formula	symmetry	method	net magnetization [Bohr magnetons per atom]
MnPdK₃O₄	Cmcm	DFT (r2SCAN)	0.00